Calculated properties

Calculations on an orthorhombic TiMoAl2(010) slab [Imm2, #44] (6.3 Å film) with DFT (PBEsol) yield a γ_surf of 2.08 J/m².
With DFT (r2SCAN), we obtain for triclinic Zn2Cd3HgS4Se2 [P1, #1] an effective mass of electrons of 0.12 m_0.
Calculations on a tetragonal ScVFe2(110) slab [P4/mmm, #123] (8.2 Å film) with DFT (PBEsol) yield a γ_surf of 2.29 J/m².
Calculations on the V_Y^{0} defect in tetragonal Y2Ni4CuP3 [P-4m2, #115] (40-atom cell) with hybrid DFT (HSE06) yield a DOS within ~0.4 eV of EF of 0.342 states/eV per atom.
With BLYP, we obtain for the V_O^{0} defect (5-fold site) in trigonal NaSr2Ta3O9 [P-3m1, #164] (30-atom cell) a DOS within ~0.4 eV of EF of 0.271 states/eV per atom.
Calculations on a vanadium-on-Mo substitution in cubic Mo3Zn [Pm-3n, #223] (1 in 24) with hybrid DFT (HSE06) yield a DOS within ~0.4 eV of EF of 0.567 states/eV per atom.
Calculations on a rhombohedral Pd2AuBi4(10-11) slab [R-3m, #166] (11.8 Å film) with DFT (r2SCAN) yield an average nearest-neighbor distance of 2.837 Å, a z_max − z_min of the slab's atomic positions of 10.36 Å and a separation of the closest pair of atoms of 2.772 Å.
With DFT (r2SCAN), we obtain for a monoclinic Sn5Te6(110) slab [C2/m, #12] (6.2 Å film) an average nearest-neighbor distance of 2.921 Å, a z_max − z_min of the slab's atomic positions of 5.154 Å and a separation of the closest pair of atoms of 2.881 Å.